First-principles data

r2SCAN predicts that W5Ge3 in I4/mcm (+4.5% shear deformation between [100] and [001]) has a density of states within about 0.4 eV of the Fermi energy of 0.571 states/eV per atom, an E_strained − E_unstrained of 7.559 meV per atom and a τ of 3.556 GPa.
LDA predicts that a 2D sheet of ordered GeSe0.75Te0.25 has an electron affinity χ of 3.6 eV.
r2SCAN+D3(BJ) predicts that Hf2Sn3Se10 in C2/m (+0.75% (001) biaxial strain) has a cell length a of 14.13 angstrom, a unit-cell edge length b of 3.815 angstrom, a lattice parameter c of 14.69 angstrom, a ρ_calc of 6.307 g/cm3, an average nearest-neighbor distance ⟨dNN⟩ of 2.688 angstrom and a d_min(Se–first shell) of 2.670 angstrom.
PET-OMat-S+D3(BJ) (machine-learned potential) gives ordered Mg0.2Hg0.8Se0.2Te0.8 in R3m an elastic stiffness constant C44 of 8.55 GPa, a Poisson's ratio (Hill) of 0.374, a longitudinal acoustic velocity (polycrystalline average) of 2.783 km s⁻¹, a speed of sound (shear waves, polycrystal) of 1.248 km s⁻¹ and a Debye temperature derived from elastic moduli of 129.8 K.
r2SCAN+rVV10 predicts that CrAsS4 in C2/m (relaxed from C2/m polymorph 2) has a shortest interatomic distance involving Cr of 2.371 angstrom.
rVV10 gives fcc argon in Fm-3m (at 4 GPa) (remark: doubtful) a mh* (harmonic average over directions) of 1.480 m₀.
GFN1-xTB (tight binding) predicts that Ag2ZnCl4 in Fmm2 has a volume of 29 Å³ per atom.
PET-OMat-S (machine-learned potential) gives HfSiO4 (hafnium orthosilicate) in Cmmm a K0 of 240 GPa.
PBEsol gives Fe6Si in R-3m (remark: doubtful) a d_min(Fe–first shell) of 2.386 angstrom.
r2SCAN gives TaV2C in Cmcm a volume of 12 Å³ per atom.
PBEsol predicts that ordered Ag2Si0.5Ge0.5S3 in P1 (under uniaxial strain of -2% in the [100] direction) has a calculated Eg^dir of 0.789 eV.
rev-vdW-DF2 gives PbSiP2 in P3m1 a cell length a of 3.749 angstrom, a lattice parameter c of 8.605 angstrom, a ρ_calc of 4.712 g/cm3, an average nearest-neighbor distance ⟨dNN⟩ of 2.364 angstrom, a d_min(Pb–first shell) of 2.646 angstrom and a longest Pb–neighbour distance in the first coordination sphere of 2.646 angstrom.
SCAN predicts that cubic perovskite BaNbO3 in Pm-3m (at 12 GPa) has a density of states within about 0.2 eV of the Fermi energy of 0.236 states/eV per atom.
LDA gives W3ReO12 in I4mm a volume of 13 Å³ per atom.
LDA predicts that SrZn2Sn2 in P21/m has a density of states within about 0.2 eV of the Fermi energy of 0.197 states/eV per atom.
HSE06 predicts that ScAgHfS4 in Imma (under uniaxial strain of -1% in the [010] direction) has a calculated Eg^dir of 1.616 eV, an E_strained − E_unstrained of 0.491 meV per atom and a tension-positive uniaxial stress of -0.672 GPa.
r2SCAN+rVV10 predicts that YCuZnAl2 in I4mm has a calculated E_gap of 0.0 eV.
OFR2 gives Ca2MgRhO6 in R-3 (-1.2% (0001) biaxial strain) (remark: not the ground state) a calculated E_gap of 0.0 eV.
AM05 gives PbCl2F in I4/mmm a volume of 33 Å³ per atom.
r2SCAN+rVV10 gives ZrVS3Se in Pm a ρ_calc of 4.188 g/cm3, an average nearest-neighbor distance ⟨dNN⟩ of 2.449 angstrom, a cell length a of 5.886 angstrom, a unit-cell edge length b of 3.515 angstrom, a lattice parameter c of 6.080 angstrom and a lattice parameter β (conventional cell) of 90.10 deg.
PBEsol predicts that InGa2P2Sb in Imm2 (+1% biaxial strain in the (010) plane) has a density of states within about 0.2 eV of the Fermi energy of 0.019 states/eV per atom, an E_strained − E_unstrained of 1.879 meV per atom and an average in-plane stress (tensile positive) of 1.308 GPa.
LDA predicts that YSn2 in Cmcm (under biaxial strain of +2.4% in the (001) plane, other dimensions fixed) has a calculated E_gap of 0.0 eV.
r2SCAN+rVV10 gives LaScPtPdZn4 in Amm2 a density of states within about 0.2 eV of the Fermi energy of 0.553 states/eV per atom.
SevenNet-l3i5 (machine-learned potential) predicts that ScFe2CoC in P4/mmm (remark: doubtful: the cell is unstable against strain in DFT) has an elastic stiffness constant C44 of 52.56 GPa, a Poisson's ratio (Hill) of 0.365, a longitudinal acoustic velocity (polycrystalline average) of 6.845 km s⁻¹, a speed of sound (shear waves, polycrystal) of 3.159 km s⁻¹ and a Debye temperature derived from elastic moduli of 471.1 K.
r2SCAN gives CuAu-ordered copper aluminum sulfide a ΔEf of -1.0 eV per atom.
PBEsol predicts that LaPbO2Br in I4mm (remark: without LO-TO splitting) has a highest optical phonon frequency at Γ of 421 cm^-1.
PBEsol gives MgHg2Zn3Te6 in Pmm2 a mh* (harmonic average over directions) of 0.142 m₀.
AM05 gives InTaNi2 in P4/mmm a lowest Γ-point phonon frequency excluding acoustic modes (imaginary reported as negative) of 96.36 cm^-1.
PBEsol predicts that ordered Mg0.5Zn0.5O in P3m1 (+3% axial strain along [11-20] at fixed cross-section) has an E_strained − E_unstrained of 6.088 meV per atom and a tension-positive uniaxial stress of 5.663 GPa.
r2SCAN predicts that HgInPS in R3m (in the unit cell of HgInPSe) has a GH of 24.91 GPa, a Hill-averaged Young's modulus of 63.47 GPa, an elastic stiffness constant C11 of 81.70 GPa, an elastic stiffness constant C12 of 27.93 GPa and an elastic stiffness constant C13 of 24.97 GPa.
PBEsol gives NaBrI6 in R-3m a lowest Γ-point phonon frequency excluding acoustic modes (imaginary reported as negative) of 10.40 cm^-1.
PET-OMat-S (machine-learned potential) gives ordered NbMo0.5W0.5PtAl5 in Fmm2 (at 2.5 GPa) a volume of 15 Å³ per atom.